{"formula": "Co2GeSi", "sg": "P2_1, #4", "xc": "HSE06", "energy of formation [eV per atom]": -0.12}
{"formula": "Ni3Te4", "sg": "C2/m, #12", "xc": "r²SCAN", "energy of formation [eV per atom]": -0.20}